r2SCAN on HSE06 geometries run on zinc-blende SiC, point defect W_Si, 3C polytype, charge 0, spin 1, about Td symmetry finished: net spin on all the C atoms = 0.29 electrons, net spin on all the Si atoms = 0.33 electrons, net spin on all the W atoms = 1.37 electrons
DD-PBE0 on HSE06 geometries run on sinoite (Si2N2O), N_O–C_N center, charge +1, spin 1/2, about C1 symmetry finished: net spin on all the C atoms = 0.28 electrons, net spin on all the N atoms = 0.58 electrons, net spin on all the O atoms = 0.01 electrons, net spin on all the Si atoms = 0.14 electrons
PBEsol on HSE06 geometries run on cubic diamond (C), point defect Pt_C, charge -1, spin 3/2, about Td symmetry finished: net spin on all the C atoms = 2.19 electrons, net spin on all the Pt atoms = 0.81 electrons
r2SCAN on HSE06 geometries run on m-HfO2, Nb_Hf–C_O center, charge +2, spin 1/2, on the O site with 3 Hf at a mean 2.08 Å, about C1 symmetry finished: net spin on all the C atoms = 0.64 electrons, net spin on all the Hf atoms = 0.03 electrons, net spin on all the Nb atoms = 0.08 electrons, net spin on all the O atoms = 0.26 electrons
DD-PBE0 on HSE06 geometries run on HfZrO4 [Pc, #7], Ti_Hf–C_O center, polar orthorhombic phase, Hf and Zr in alternate (001) planes, charge -1, spin 1/2, on the O site with 2 Hf and 1 Zr at a mean 2.11 Å, about C1 symmetry (remark: this charge is never the stable one) finished: net spin on all the C atoms = 0.67 electrons, net spin on all the Hf atoms = 0.01 electrons, net spin on all the O atoms = 0.21 electrons, net spin on all the Ti atoms = 0.10 electrons, net spin on all the Zr atoms = 0.02 electrons